We ran SevenNet-l3i5 (machine-learned potential) on a (010)-oriented surface of In2MoO8Te (Cmmm) (slab thickness = 6.9 Å) and found that its surface energy is 0.30 J/m². When a (101)-oriented surface of AgSr5Zn4 (P4/mmm) (slab thickness = 7.5 Å) is calculated with HSE06 hybrid DFT (remark: doubtful: it includes the strain energy of another functional's geometry), the surface energy is 0.61 J/m². When the (100) surface of MnFe7 (Cmmm) (6.9 Å film) is calculated with DFT (PBEsol) (remark: doubtful), the surface energy is 3.02 J/m². When a (11-20)-oriented surface of CdS4Zn3 (R3m) (slab thickness = 5.8 Å) is calculated with DFT (PBEsol), the surface energy is 0.47 J/m². We ran r2SCAN meta-GGA on a (101)-oriented surface of Ir4Nb5Rh (P4/mmm) (slab thickness = 8.4 Å) and found that its surface energy is 2.85 J/m². We ran r2SCAN meta-GGA on a (101)-oriented surface of CuHf4Zn (P4/mcc) (slab thickness = 3.9 Å) and found that its surface energy is 1.92 J/m². When a (10-10)-oriented surface of GaPd2Sr (P63/mmc) (slab thickness = 11.3 Å) is calculated with r2SCAN meta-GGA, the surface energy is 1.24 J/m². When a (100)-oriented surface of CaGaPt2Si (P4/nmm) (slab thickness = 6.2 Å) is calculated with PET-MAD-S 1.6 (machine-learned potential), the surface energy is 1.08 J/m². When the (010) surface of Ni3Cu (C2/m) (7.4 Å film) is calculated with DFT (PBEsol), the surface energy is 2.54 J/m². When a (11-20)-oriented surface of BiCl6CsPb (P312) (slab thickness = 7.3 Å) is calculated with DFT (PBEsol), the surface energy is 0.11 J/m². We ran BLYP on the (001) surface of BiTeS (C2/m) (22.5 Å film) (remark: doubtful: it includes the strain energy of another functional's geometry) and found that its surface energy is 0.08 J/m². When a (110)-oriented surface of MoN2W2Zr (P4mm) (slab thickness = 6.4 Å) is calculated with DFT (PBEsol), the surface energy is 2.05 J/m². When the (001) surface of NbCuTe2 (P21/m) (6.9 Å film) is calculated with MS-B86bl (remark: doubtful: it includes the strain energy of another functional's geometry), the surface energy is 0.44 J/m². When the (001) surface of In3Te (Pnma) (9.7 Å film) is calculated with DFT (PBEsol), the surface energy is 0.31 J/m². We ran r2SCAN meta-GGA on the (110) surface of Hg2SeTe (Pmn21) (12.0 Å film) and found that its surface energy is 0.20 J/m². We ran r2SCAN meta-GGA on a (110)-oriented surface of AgCuLa (C2/m) (slab thickness = 7.7 Å) and found that its surface energy is 1.19 J/m². When the (001) surface of monoclinic NaSbS2 (C2/c) (14.2 Å film) is calculated with PET-OMAD-S+D3(BJ) (machine-learned potential), the surface energy is 0.53 J/m². We ran DFT (PBEsol) on a (100)-oriented surface of Rh5TiZn2 (I4/mmm) (slab thickness = 3.9 Å) and found that its surface energy is 2.42 J/m². We ran HSE06 hybrid DFT on a (10-10)-oriented surface of CdMgSe3Zn (P63mc) (slab thickness = 3.6 Å) and found that its surface energy is 0.27 J/m². We ran PET-OMat-S (machine-learned potential) on a (110)-oriented surface of Ca3GaZn2 (P4/mmm) (slab thickness = 10.2 Å) and found that its surface energy is 0.55 J/m². When the (110) surface of Al2CO (I-42d) (4.7 Å film) is calculated with LAK (remark: doubtful: it includes the strain energy of another functional's geometry), the surface energy is 2.11 J/m². When a (001)-oriented surface of F3Nb2O2 (C2/c) (slab thickness = 5.4 Å) is calculated with r2SCAN meta-GGA, the surface energy is 1.22 J/m². We ran r2SCAN meta-GGA on a (100)-oriented surface of AlCu3Ni4 (I4/mmm) (slab thickness = 3.6 Å) and found that its surface energy is 2.16 J/m². We ran mBEEF on the (010) surface of CoPTe (P21/c) (5.8 Å film) (remark: doubtful: it includes the strain energy of another functional's geometry) and found that its surface energy is 0.98 J/m².